{"formula": "WSSe", "sg": "Imm2", "case": "2D sheet, 1 layer", "xc": "PET-OMAD-S+D3(BJ) (machine-learned potential)", "cleavage energy Ecl [J m-2]": 0.9}